- cubic Fe₇Co (space group Im3̄m): r²SCAN r²SCAN-calculated μ_0M_s 2.52 T
- hexagonal Ta₂Fe₃Ge (space group P6₃/mmc): r²SCAN r²SCAN-calculated μ_0M_s 0.00 T
- rhombohedral Fe₆CoAl (space group R3̄m): r²SCAN r²SCAN-calculated μ_0M_s 2.10 T, magnetic anisotropy field μ₀H_K calculated self-consistently with r²SCAN 0.2 T, self-consistent r2SCAN energy-product limit 349 kJ/m³, dimensionless magnetic hardness calculated self-consistently with r²SCAN 0.24
- Fe6Ge2Si (space group P-62m): r²SCAN r²SCAN-calculated μ_0M_s 1.41 T, magnetic anisotropy field μ₀H_K calculated self-consistently with r²SCAN -0.8 T, self-consistent r2SCAN energy-product limit 0 kJ/m³, dimensionless magnetic hardness calculated self-consistently with r²SCAN 0.00
- orthorhombic Fe₃PbGe₂ (space group Cmmm): r²SCAN r²SCAN-calculated μ_0M_s 0.00 T
- tetragonal Fe₅GeB₂ (space group I4/mcm): r²SCAN r²SCAN-calculated μ_0M_s 1.65 T, magnetic anisotropy field μ₀H_K calculated self-consistently with r²SCAN -0.8 T, self-consistent r2SCAN energy-product limit 0 kJ/m³, dimensionless magnetic hardness calculated self-consistently with r²SCAN 0.00
- tetragonal FeZn (space group P4/mmm): r²SCAN r²SCAN-calculated μ_0M_s 1.18 T
- Mn2GeI6 (space group P-31m): r²SCAN r²SCAN-calculated μ_0M_s 0.00 T
- rhombohedral FeF₃: r²SCAN r²SCAN-calculated μ_0M_s 0.00 T
- Fe3Co4Ga (space group P4/mmm): r²SCAN r²SCAN-calculated μ_0M_s 1.91 T
- orthorhombic CrOF (space group Pmmn): r²SCAN r²SCAN-calculated μ_0M_s 0.00 T
- Y6MnBi2 (space group P-62m): r²SCAN r²SCAN-calculated μ_0M_s 0.06 T